First-principles data

PBEsol predicts that KLiNb₂O₆ [R3] has a formation energy per atom of -2.6 eV/atom.

HISS predicts that CaSc₂In₃ [P4/mmm] has a density of states N(E) averaged over approximately E_F ± 0.2 eV of 0.461 states/eV per atom.

HSE06 predicts that KInMoWO₈ [P3m1] has a calculated bandgap energy of 5.7 eV.

rev-vdW-DF2 gives CoPtW₂P₄ [P-3m1] a formation energy per atom of -0.4 eV/atom.

PET-OMat-S (machine-learned potential) predicts that NiCo₂Cd₃ [P4/mmm] has a lowest optical phonon frequency at Γ (imaginary shown as negative) of 94.01 cm^-1.

HSE06+D3(BJ) gives HfSeTe [P3m1] (at 6 GPa) a density of states N(E) averaged over approximately E_F ± 0.2 eV of 0.199 states/eV per atom.

MACE-MPA-0 (machine-learned potential) gives TaRhPtMn [I-4m2] a mean atomic volume of 15 A^3/atom.

optB88-vdW predicts that LaPt₄Zn [P-6m2] has a formation energy per atom of -0.8 eV/atom.